Simulation summary

1. MgO (magnesium oxide), Na_Mg–Sc_Mg pair, charge 0, atom: Sc with 6 O at 2.08 to 2.13 Å, part of the defect: PBEsol ΔSCF on r2SCAN geometries (remark: such values missed their lab check, which had only other elements) core-level Sc 2p binding-energy shift (relative to Sc on Mg's site at charge +1) -0.44 eV